Relaxed structures from a DFT study of interstitial O at the coincidence interface of Si-terminated NiSi2(111) with N-terminated TiN(111)

They can include metastable forms and reference structures, such as a clean host or a free molecule. Learned potentials proposed many of the starting structures, and made any amorphous part.

A slab (N48Ni36OSi72Ti36), relaxed in r2SCAN with the first 45 atoms held:
193
Lattice="9.52 3.2978 0 -7.616 6.5957 0 0 0 37.05" pbc="T T F"
Ti 0.306 1.656 12.431
Ti 2.287 3.661 12.417
Ti -0.454 4.377 12.404
Ti -3.348 4.911 12.533
Ti 3.202 8.759 12.548
Ti -2.504 2.222 12.554
Ti 5.094 3.204 12.62
Ti 4.212 5.913 12.556
Ti 1.45 6.527 12.563
Ti -1.447 7.036 12.591
Ti -4.405 7.54 12.559
Ti 0.417 9.352 12.62
N 1.895 2.041 13.598
N -0.888 2.814 13.59
N 1.159 4.834 13.589
N 6.697 3.858 13.659
N -1.688 5.34 13.724
N 0.177 7.631 13.656
N -2.803 8.081 13.655
N 0.099 0.089 13.759
N -3.789 3.319 13.809
N 3.753 4.257 13.755
N -4.71 5.871 13.808
N 3.059 7.093 13.819
Si -4.98 4.329 14.694
Si 1.004 1.163 14.906
Si -1.187 4.036 14.895
Si 2.369 4.491 14.895
Si 6.536 4.207 15.338
Si 0.58 7.601 15.334
Si -3.011 7.752 15.336
Ni -3.132 3.182 15.876
Ni -4.908 6.486 15.88
Ni 2.627 6.594 15.879
Ni 0.74 3.223 16.095
Ni 8.427 3.162 16.114
Ni 4.562 3.312 16.117
Ni -1.251 6.493 16.138
Si -1.142 2.089 16.631
Si 2.664 2.154 16.641
Si 0.696 5.419 16.644
Si -3.08 5.336 16.718
Si 4.481 5.473 16.72
Si -1.163 8.72 16.693
Si 2.723 8.744 16.725
N 1.996 2.124 6.501
N -0.874 2.677 6.5
N -3.728 3.229 6.519
N 6.744 3.774 6.528
N 3.9 4.328 6.516
N 1.041 4.886 6.5
N -1.82 5.434 6.512
N -4.672 5.974 6.518
N 2.944 7.082 6.52
N 0.085 7.636 6.527
N -2.762 8.175 6.526
N 1.985 9.821 6.516
Ti -1.184 1.028 7.331
Ti 3.579 2.681 7.33
Ti 0.721 3.23 7.297
Ti -2.134 3.782 7.318
Ti -4.992 4.329 7.335
Ti 5.485 4.878 7.342
Ti 2.627 5.426 7.323
Ti -0.233 5.98 7.326
Ti -3.09 6.533 7.337
Ti -5.947 7.078 7.322
Ti 1.67 8.173 7.342
Ti -1.183 8.726 7.362
N 0.393 1.575 8.839
N 2.318 3.772 8.839
N -0.547 4.34 8.835
N 5.162 3.218 8.886
N -3.403 4.881 8.879
N -6.265 5.429 8.883
N 7.048 5.429 8.867
N 4.211 5.973 8.883
N 1.366 6.543 8.866
N -1.489 7.083 8.881
N -4.349 7.61 8.865
N 0.394 9.285 8.886
Ti 1.992 2.112 9.978
Ti -0.881 2.685 9.974
Ti 3.898 4.327 10.014
Ti 1.054 4.89 9.973
Ti -1.818 5.434 9.998
Ti -4.673 5.966 10.036
Ti -7.534 6.525 10.014
Ti 5.786 6.53 10.035
Ti 2.951 7.085 10.043
Ti 6.732 3.783 10.067
Ti 0.102 7.642 10.062
Ti -2.766 8.159 10.06
N 0.719 3.228 11.178
N -2.138 3.797 11.239
N 2.64 5.42 11.249
N -5.958 7.066 11.249
N 3.586 2.629 11.268
N -4.992 4.328 11.297
N 8.289 4.347 11.269
N 5.463 4.866 11.301
N -0.192 6.013 11.259
N -3.068 6.52 11.29
N 1.669 8.198 11.301
N -1.183 8.73 11.346
Si -3.101 3.208 18.184
Si -4.943 6.489 18.191
Si 2.654 6.556 18.191
Si 0.744 3.217 18.31
Si 8.406 3.226 18.322
Si 4.517 3.265 18.325
Si -1.186 6.47 18.339
Ni -1.201 2.137 19.034
Ni 2.653 2.075 19.049
Ni 0.774 5.443 19.037
Ni -1.169 8.72 19.026
Ni -3.089 5.375 19.087
Ni 4.533 5.458 19.083
Ni 2.68 8.723 19.087
Si 0.726 1.033 19.81
Si -1.151 4.323 19.801
Si 2.647 4.308 19.789
Si 6.44 4.328 19.812
Si -3.064 7.591 19.814
Si 0.749 7.629 19.804
Si -4.979 4.324 19.854
Si -1.174 2.129 21.372
Si 2.648 2.108 21.383
Si -3.089 5.4 21.395
Si 0.748 5.416 21.367
Si 4.565 5.442 21.389
Si -1.17 8.714 21.375
Si 2.637 8.721 21.392
Ni 0.718 1.031 22.142
Ni -1.156 4.326 22.128
Ni 2.668 4.317 22.106
Ni 6.466 4.32 22.148
Ni -3.065 7.595 22.144
Ni 0.722 7.609 22.127
Ni -4.993 4.33 22.171
Si -3.066 3.227 22.906
Si 0.743 3.228 22.899
Si 4.58 3.216 22.909
Si 8.355 3.213 22.945
Si -5.006 6.536 22.943
Si 2.629 6.52 22.916
Si -1.169 6.487 22.963
Si 2.697 4.341 24.446
Si -5.018 4.364 24.481
Si -3.076 7.595 24.483
Si 0.702 7.573 24.467
Si 0.636 1.084 24.582
Si -1.167 4.227 24.569
Si 6.558 4.368 24.565
Ni 8.348 3.094 25.223
Ni 4.6 3.202 25.183
Ni -3.159 3.28 25.156
Ni 0.839 3.309 25.15
Ni 2.617 6.539 25.218
Ni -5.005 6.552 25.234
Ni -1.199 6.483 25.278
Si 4.53 5.412 25.919
Si 2.66 2.156 25.99
Si -3.128 5.409 26.044
Si 0.744 5.441 26.034
Si -1.19 8.685 26.04
Si 2.644 8.714 26.102
Ni -1.167 2.157 26.22
Si -2.976 3.143 27.471
Si 8.253 3.148 27.539
Si 4.501 3.174 27.543
Si 0.637 3.269 27.456
Si -4.97 6.52 27.605
Si 2.653 6.529 27.613
Si -1.18 6.525 27.66
Ni 0.378 1.162 27.999
Ni 4.584 5.378 28.115
Ni 2.597 2.161 28.252
Ni -3.072 5.356 28.325
Ni 0.738 5.388 28.334
Ni -1.218 8.733 28.357
Ni 2.692 8.683 28.453
Si -1.186 4.26 28.992
Si -3.099 7.589 29.148
Si 0.72 7.592 29.065
Si 2.682 4.312 29.217
Si 4.586 7.502 29.161
Si 6.201 4.262 29.334
Si -1.13 1.922 29.495
Si 1.147 0.717 30.04
Si 4.439 5.425 30.535
Si 3.052 2.009 30.68
O -0.245 1.339 30.786

A slab (N48Ni36OSi72Ti36), relaxed in r2SCAN with the first 45 atoms held:
193
Lattice="9.52 3.2978 0 -7.616 6.5957 0 0 0 37.05" pbc="T T F"
Ti 0.306 1.656 12.431
Ti 2.287 3.661 12.417
Ti -0.454 4.377 12.404
Ti -3.348 4.911 12.533
Ti 3.202 8.759 12.548
Ti -2.504 2.222 12.554
Ti 5.094 3.204 12.62
Ti 4.212 5.913 12.556
Ti 1.45 6.527 12.563
Ti -1.447 7.036 12.591
Ti -4.405 7.54 12.559
Ti 0.417 9.352 12.62
N 1.895 2.041 13.598
N -0.888 2.814 13.59
N 1.159 4.834 13.589
N 6.697 3.858 13.659
N -1.688 5.34 13.724
N 0.177 7.631 13.656
N -2.803 8.081 13.655
N 0.099 0.089 13.759
N -3.789 3.319 13.809
N 3.753 4.257 13.755
N -4.71 5.871 13.808
N 3.059 7.093 13.819
Si -4.98 4.329 14.694
Si 1.004 1.163 14.906
Si -1.187 4.036 14.895
Si 2.369 4.491 14.895
Si 6.536 4.207 15.338
Si 0.58 7.601 15.334
Si -3.011 7.752 15.336
Ni -3.132 3.182 15.876
Ni -4.908 6.486 15.88
Ni 2.627 6.594 15.879
Ni 0.74 3.223 16.095
Ni 8.427 3.162 16.114
Ni 4.562 3.312 16.117
Ni -1.251 6.493 16.138
Si -1.142 2.089 16.631
Si 2.664 2.154 16.641
Si 0.696 5.419 16.644
Si -3.08 5.336 16.718
Si 4.481 5.473 16.72
Si -1.163 8.72 16.693
Si 2.723 8.744 16.725
N 1.996 2.124 6.501
N -0.874 2.677 6.5
N -3.728 3.229 6.519
N 6.744 3.774 6.528
N 3.9 4.327 6.516
N 1.041 4.886 6.5
N -1.82 5.434 6.512
N -4.672 5.974 6.518
N 2.944 7.082 6.52
N 0.085 7.636 6.527
N -2.762 8.175 6.526
N 1.986 9.821 6.516
Ti -1.184 1.028 7.331
Ti 3.579 2.681 7.33
Ti 0.721 3.23 7.298
Ti -2.134 3.782 7.318
Ti -4.992 4.329 7.335
Ti 5.485 4.878 7.342
Ti 2.627 5.426 7.323
Ti -0.233 5.98 7.326
Ti -3.09 6.533 7.337
Ti -5.947 7.078 7.322
Ti 1.67 8.173 7.342
Ti -1.183 8.726 7.362
N 0.393 1.575 8.839
N 2.318 3.772 8.839
N -0.547 4.34 8.835
N 5.162 3.218 8.886
N -3.403 4.881 8.879
N -6.265 5.429 8.883
N 7.048 5.429 8.867
N 4.211 5.973 8.883
N 1.366 6.543 8.866
N -1.489 7.083 8.881
N -4.349 7.61 8.865
N 0.394 9.285 8.886
Ti 1.992 2.112 9.978
Ti -0.881 2.685 9.974
Ti 3.898 4.327 10.013
Ti 1.054 4.89 9.973
Ti -1.818 5.434 9.998
Ti -4.673 5.966 10.036
Ti -7.534 6.525 10.014
Ti 5.786 6.53 10.035
Ti 2.951 7.086 10.043
Ti 6.732 3.783 10.066
Ti 0.102 7.642 10.062
Ti -2.766 8.159 10.06
N 0.719 3.228 11.178
N -2.138 3.797 11.239
N 2.64 5.42 11.249
N -5.958 7.066 11.249
N 3.586 2.629 11.268
N -4.992 4.328 11.297
N 8.289 4.347 11.269
N 5.463 4.866 11.301
N -0.192 6.013 11.259
N -3.068 6.52 11.29
N 1.669 8.198 11.3
N -1.183 8.73 11.346
Si -3.106 3.21 18.185
Si -4.939 6.492 18.189
Si 2.651 6.562 18.191
Si 0.738 3.218 18.308
Si 8.41 3.229 18.323
Si 4.515 3.272 18.324
Si -1.187 6.473 18.339
Ni -1.207 2.137 19.041
Ni 2.652 2.08 19.038
Ni 0.773 5.444 19.034
Ni -1.168 8.726 19.02
Ni -3.086 5.376 19.094
Ni 4.523 5.464 19.087
Ni 2.689 8.73 19.093
Si 0.728 1.043 19.811
Si -1.147 4.322 19.808
Si 2.641 4.307 19.795
Si 6.43 4.332 19.81
Si -3.065 7.598 19.806
Si 0.752 7.632 19.788
Si -4.974 4.326 19.867
Si -1.184 2.129 21.378
Si 2.645 2.112 21.372
Si -3.08 5.401 21.402
Si 0.749 5.416 21.363
Si 4.549 5.446 21.393
Si -1.17 8.72 21.364
Si 2.651 8.73 21.397
Ni 0.721 1.05 22.148
Ni -1.144 4.324 22.142
Ni 2.654 4.309 22.119
Ni 6.438 4.32 22.145
Ni -3.064 7.608 22.13
Ni 0.73 7.615 22.1
Ni -4.98 4.332 22.198
Si -3.051 3.221 22.922
Si 4.561 3.214 22.933
Si 8.348 3.221 22.904
Si -1.165 6.502 22.931
Si 2.626 6.516 22.901
Si -5 6.551 22.934
Si 0.743 3.23 22.961
Si 0.708 7.583 24.436
Si -4.986 4.342 24.501
Si 2.666 4.326 24.463
Si 6.519 4.345 24.548
Si -3.077 7.619 24.466
Si 0.643 1.091 24.579
Si -1.139 4.241 24.573
Ni 8.338 3.118 25.162
Ni -3.096 3.241 25.188
Ni 4.553 3.203 25.227
Ni -1.189 6.505 25.223
Ni 2.609 6.524 25.19
Ni -4.988 6.558 25.215
Ni 0.829 3.288 25.259
Si 4.537 5.429 25.912
Si -3.085 5.394 26.011
Si -1.186 8.708 26.018
Si 2.633 8.71 25.999
Si 2.645 2.132 26.079
Si 0.729 5.449 26.06
Ni -1.121 2.076 26.448
Si -2.939 3.13 27.527
Si 8.305 3.213 27.466
Si -4.958 6.516 27.518
Si 0.63 3.197 27.612
Si 4.452 3.225 27.587
Si 2.604 6.515 27.57
Si -1.186 6.6 27.579
Ni 4.547 5.486 28.096
Ni -3.022 5.362 28.285
Ni 2.662 8.648 28.266
Ni -1.222 8.805 28.32
Ni 2.632 2.087 28.413
Ni 0.689 5.444 28.356
Ni 0.351 1.136 28.498
Si -1.168 4.447 29.127
Si 2.665 4.402 29.124
Si -3.052 7.576 29.07
Si 0.701 7.675 29.076
Si -4.918 4.315 29.212
Si 6.044 4.31 29.356
Si -1.324 1.761 29.741
Si -5.644 6.697 29.974
O -1.206 3.305 30.344
Si 1.648 9.571 30.415
Si 4.319 5.48 30.54

A slab (N48Ni36OSi72Ti36), relaxed in r2SCAN with the first 45 atoms held:
193
Lattice="9.52 3.2978 0 -7.616 6.5957 0 0 0 37.05" pbc="T T F"
Ti 0.306 1.656 12.431
Ti 2.287 3.661 12.417
Ti -0.454 4.377 12.404
Ti -3.348 4.911 12.533
Ti 3.202 8.759 12.548
Ti -2.504 2.222 12.554
Ti 5.094 3.204 12.62
Ti 4.212 5.913 12.556
Ti 1.45 6.527 12.563
Ti -1.447 7.036 12.591
Ti -4.405 7.54 12.559
Ti 0.417 9.352 12.62
N 1.895 2.041 13.598
N -0.888 2.814 13.59
N 1.159 4.834 13.589
N 6.697 3.858 13.659
N -1.688 5.34 13.724
N 0.177 7.631 13.656
N -2.803 8.081 13.655
N 0.099 0.089 13.759
N -3.789 3.319 13.809
N 3.753 4.257 13.755
N -4.71 5.871 13.808
N 3.059 7.093 13.819
Si -4.98 4.329 14.694
Si 1.004 1.163 14.906
Si -1.187 4.036 14.895
Si 2.369 4.491 14.895
Si 6.536 4.207 15.338
Si 0.58 7.601 15.334
Si -3.011 7.752 15.336
Ni -3.132 3.182 15.876
Ni -4.908 6.486 15.88
Ni 2.627 6.594 15.879
Ni 0.74 3.223 16.095
Ni 8.427 3.162 16.114
Ni 4.562 3.312 16.117
Ni -1.251 6.493 16.138
Si -1.142 2.089 16.631
Si 2.664 2.154 16.641
Si 0.696 5.419 16.644
Si -3.08 5.336 16.718
Si 4.481 5.473 16.72
Si -1.163 8.72 16.693
Si 2.723 8.744 16.725
N 1.996 2.124 6.501
N -0.874 2.677 6.5
N -3.728 3.229 6.519
N 6.744 3.774 6.528
N 3.9 4.328 6.516
N 1.041 4.886 6.5
N -1.82 5.434 6.512
N -4.672 5.974 6.518
N 2.944 7.082 6.52
N 0.085 7.636 6.527
N -2.762 8.175 6.526
N 1.986 9.821 6.516
Ti -1.184 1.028 7.331
Ti 3.579 2.681 7.33
Ti 0.721 3.23 7.298
Ti -2.134 3.782 7.318
Ti -4.991 4.329 7.335
Ti 5.485 4.878 7.342
Ti 2.627 5.426 7.323
Ti -0.233 5.98 7.326
Ti -3.09 6.533 7.337
Ti -5.947 7.078 7.322
Ti 1.67 8.173 7.343
Ti -1.183 8.726 7.362
N 0.393 1.575 8.839
N 2.318 3.772 8.839
N -0.547 4.34 8.835
N 5.162 3.218 8.886
N -3.403 4.881 8.879
N -6.265 5.429 8.883
N 7.048 5.429 8.867
N 4.211 5.973 8.883
N 1.366 6.543 8.866
N -1.489 7.083 8.881
N -4.349 7.61 8.866
N 0.394 9.285 8.886
Ti 1.992 2.112 9.978
Ti -0.881 2.685 9.974
Ti 3.898 4.327 10.014
Ti 1.054 4.89 9.973
Ti -1.818 5.434 9.998
Ti -4.673 5.966 10.036
Ti -7.534 6.525 10.014
Ti 5.785 6.53 10.035
Ti 2.951 7.086 10.043
Ti 6.732 3.783 10.067
Ti 0.102 7.642 10.062
Ti -2.767 8.16 10.06
N 0.719 3.228 11.178
N -2.138 3.797 11.239
N 2.64 5.42 11.249
N -5.958 7.066 11.249
N 3.586 2.629 11.268
N -4.992 4.328 11.297
N 8.289 4.347 11.269
N 5.463 4.866 11.301
N -0.192 6.013 11.259
N -3.068 6.52 11.29
N 1.669 8.198 11.301
N -1.183 8.73 11.346
Si -3.103 3.205 18.184
Si -4.942 6.487 18.189
Si 2.654 6.557 18.191
Si 0.746 3.217 18.308
Si 8.412 3.225 18.322
Si 4.516 3.265 18.324
Si -1.185 6.47 18.339
Ni -1.197 2.136 19.032
Ni 2.655 2.071 19.044
Ni 0.776 5.444 19.036
Ni -1.166 8.723 19.021
Ni -3.09 5.371 19.083
Ni 4.529 5.455 19.089
Ni 2.685 8.722 19.1
Si 0.729 1.034 19.816
Si -1.148 4.322 19.799
Si 2.643 4.302 19.79
Si 6.442 4.331 19.805
Si -3.06 7.588 19.806
Si 0.75 7.628 19.804
Si -4.973 4.318 19.865
Si -1.166 2.132 21.37
Si 2.652 2.096 21.378
Si -3.084 5.394 21.391
Si 0.754 5.418 21.364
Si 4.56 5.435 21.394
Si -1.163 8.721 21.366
Si 2.647 8.719 21.407
Ni -1.149 4.332 22.122
Ni 2.658 4.297 22.111
Ni 6.471 4.328 22.137
Ni -3.053 7.59 22.129
Ni 0.72 7.614 22.129
Ni 0.723 1.036 22.157
Ni -4.98 4.318 22.195
Si -3.043 3.223 22.929
Si 0.73 3.229 22.935
Si 4.586 3.211 22.881
Si 8.354 3.218 22.947
Si -4.993 6.535 22.931
Si 2.624 6.507 22.899
Si -1.164 6.49 22.967
Si 2.675 4.312 24.448
Si -4.996 4.338 24.499
Si -1.156 4.267 24.543
Si 6.556 4.357 24.547
Si -3.062 7.597 24.465
Si 0.707 7.578 24.47
Si 0.64 1.082 24.594
Ni 4.617 3.196 25.143
Ni 8.349 3.111 25.229
Ni -3.094 3.263 25.197
Ni 0.79 3.301 25.215
Ni -4.99 6.55 25.211
Ni 2.606 6.505 25.182
Ni -1.194 6.49 25.288
Si 2.675 2.164 25.926
Si 4.532 5.398 25.893
Si 2.659 8.679 26.025
Si -3.124 5.427 26.062
Si 0.73 5.439 26.096
Si -1.179 8.696 26.069
Ni -1.122 2.072 26.538
Si -3.029 3.225 27.502
Si 4.57 3.227 27.521
Si 8.36 3.176 27.543
Si 0.68 3.246 27.556
Si -1.211 6.543 27.65
Si 2.621 6.467 27.588
Si -5.047 6.591 27.57
Ni 4.58 5.418 28.063
Ni 2.695 2.241 28.157
Ni 2.673 8.617 28.312
Ni -3.151 5.427 28.354
Ni 0.692 5.396 28.435
Ni -1.189 8.733 28.399
Ni 0.508 1.151 28.492
Si -1.377 2.103 29.013
Si 4.512 7.463 29.14
Si -3.186 7.646 29.12
Si 0.74 7.631 29.089
Si -1.258 4.456 29.157
Si 6.085 4.244 29.377
Si 2.384 4.195 29.601
Si 2.034 1.594 30.233
Si -7.264 6.419 30.381
Si 4.311 5.413 30.469
O 1.893 3.135 30.853

A slab (N48Ni36OSi72Ti36), relaxed in r2SCAN with the first 45 atoms held:
193
Lattice="9.52 3.2978 0 -7.616 6.5957 0 0 0 37.05" pbc="T T F"
Ti 0.306 1.656 12.431
Ti 2.287 3.661 12.417
Ti -0.454 4.377 12.404
Ti -3.348 4.911 12.533
Ti 3.202 8.759 12.548
Ti -2.504 2.222 12.554
Ti 5.094 3.204 12.62
Ti 4.212 5.913 12.556
Ti 1.45 6.527 12.563
Ti -1.447 7.036 12.591
Ti -4.405 7.54 12.559
Ti 0.417 9.352 12.62
N 1.895 2.041 13.598
N -0.888 2.814 13.59
N 1.159 4.834 13.589
N 6.697 3.858 13.659
N -1.688 5.34 13.724
N 0.177 7.631 13.656
N -2.803 8.081 13.655
N 0.099 0.089 13.759
N -3.789 3.319 13.809
N 3.753 4.257 13.755
N -4.71 5.871 13.808
N 3.059 7.093 13.819
Si -4.98 4.329 14.694
Si 1.004 1.163 14.906
Si -1.187 4.036 14.895
Si 2.369 4.491 14.895
Si 6.536 4.207 15.338
Si 0.58 7.601 15.334
Si -3.011 7.752 15.336
Ni -3.132 3.182 15.876
Ni -4.908 6.486 15.88
Ni 2.627 6.594 15.879
Ni 0.74 3.223 16.095
Ni 8.427 3.162 16.114
Ni 4.562 3.312 16.117
Ni -1.251 6.493 16.138
Si -1.142 2.089 16.631
Si 2.664 2.154 16.641
Si 0.696 5.419 16.644
Si -3.08 5.336 16.718
Si 4.481 5.473 16.72
Si -1.163 8.72 16.693
Si 2.723 8.744 16.725
O -2.877 8.134 5.169
N -2.731 8.184 6.389
N 2.012 2.141 6.517
N -0.876 2.676 6.486
N 6.748 3.744 6.544
N 3.885 4.307 6.529
N 1.026 4.895 6.496
N -1.844 5.441 6.524
N -4.651 5.968 6.533
N -7.522 6.527 6.51
N 5.787 6.51 6.513
N 2.941 7.08 6.504
N 0.07 7.66 6.544
Ti -1.171 1.032 7.33
Ti 0.704 3.241 7.3
Ti -2.14 3.765 7.319
Ti 5.481 4.863 7.345
Ti 2.611 5.435 7.321
Ti -0.247 5.988 7.331
Ti -5.939 7.081 7.326
Ti 4.522 7.606 7.335
Ti 1.682 8.176 7.341
Ti 3.513 2.731 7.433
Ti -3.114 6.449 7.438
Ti -1.117 8.749 7.479
N 0.392 1.572 8.829
N 2.324 3.767 8.822
N -0.544 4.339 8.824
N 5.159 3.209 8.875
N -3.401 4.891 8.858
N -6.268 5.43 8.873
N 7.048 5.431 8.855
N 4.213 5.976 8.872
N 1.367 6.541 8.856
N -1.496 7.088 8.872
N -4.341 7.614 8.853
N 0.392 9.284 8.872
Ti 1.991 2.102 9.994
Ti -0.879 2.686 9.976
Ti -3.731 3.243 10.034
Ti 3.907 4.335 10.03
Ti 1.06 4.886 9.976
Ti -1.805 5.436 10.02
Ti -4.676 5.976 10.045
Ti 2.952 7.089 10.04
Ti 1.982 9.823 10.018
Ti 6.727 3.793 10.083
Ti 0.105 7.636 10.078
Ti -2.764 8.159 10.08
N 0.719 3.228 11.179
N -2.137 3.797 11.24
N 3.587 2.63 11.271
N -4.993 4.33 11.297
N 8.289 4.349 11.27
N 5.464 4.876 11.303
N 2.642 5.423 11.25
N -0.184 6.01 11.261
N -3.069 6.52 11.293
N -5.965 7.064 11.253
N 1.672 8.197 11.301
N -1.182 8.73 11.348
Si -3.104 3.208 18.186
Si -4.94 6.486 18.189
Si 2.651 6.561 18.19
Si 0.742 3.217 18.309
Si 8.413 3.229 18.323
Si 4.516 3.269 18.324
Si -1.185 6.473 18.339
Ni -1.202 2.138 19.041
Ni 2.654 2.069 19.034
Ni 0.775 5.445 19.035
Ni -1.165 8.727 19.018
Ni -3.085 5.376 19.092
Ni 4.522 5.463 19.086
Ni 2.686 8.725 19.101
Si 0.729 1.038 19.814
Si -1.146 4.324 19.808
Si 2.641 4.298 19.787
Si 6.432 4.334 19.805
Si -3.06 7.597 19.806
Si 0.75 7.631 19.799
Si -4.971 4.325 19.869
Si -1.178 2.133 21.38
Si 2.65 2.095 21.368
Si -3.075 5.406 21.401
Si 0.754 5.418 21.363
Si 4.546 5.444 21.392
Si -1.166 8.729 21.363
Si 2.65 8.726 21.408
Ni -1.14 4.332 22.14
Ni 2.651 4.284 22.102
Ni 6.441 4.331 22.135
Ni -3.05 7.612 22.129
Ni 0.721 7.617 22.121
Ni 0.721 1.043 22.153
Ni -4.973 4.335 22.201
Si -3.041 3.225 22.933
Si 4.571 3.219 22.925
Si 8.339 3.231 22.913
Si 2.628 6.496 22.866
Si -4.987 6.559 22.935
Si 0.736 3.224 22.963
Si -1.168 6.5 22.958
Si 2.664 4.29 24.45
Si -4.973 4.353 24.5
Si 6.522 4.364 24.542
Si -3.058 7.628 24.474
Si 0.707 7.582 24.455
Si 0.645 1.088 24.587
Si -1.143 4.266 24.559
Ni 2.618 6.477 25.127
Ni 8.325 3.134 25.176
Ni 4.58 3.217 25.218
Ni -3.077 3.264 25.203
Ni -4.967 6.591 25.217
Ni 0.8 3.28 25.266
Ni -1.19 6.506 25.27
Si 4.546 5.435 25.924
Si 2.652 8.689 25.863
Si 2.663 2.165 26.079
Si -3.11 5.436 26.065
Si 0.722 5.444 26.063
Si -1.177 8.716 26.059
Ni -1.124 2.057 26.562
Si -3.032 3.223 27.517
Si 8.346 3.174 27.514
Si 2.576 6.464 27.497
Si 0.667 3.208 27.62
Si 4.515 3.262 27.58
Si -5.04 6.61 27.604
Si -1.219 6.582 27.64
Ni 2.664 8.589 28.047
Ni 4.527 5.5 28.125
Ni 2.671 2.223 28.408
Ni -3.135 5.441 28.354
Ni 0.671 5.445 28.375
Ni -1.204 8.79 28.373
Ni 0.504 1.066 28.583
Si -1.348 2.137 29.006
Si -3.097 7.64 29.102
Si 0.772 7.727 29.136
Si -1.238 4.495 29.176
Si 2.653 4.456 29.16
Si 4.499 7.637 29.237
Si 6.11 4.311 29.373
Si 2.583 9.069 30.271
Si 1.629 1.55 30.456
Si 4.351 5.487 30.543
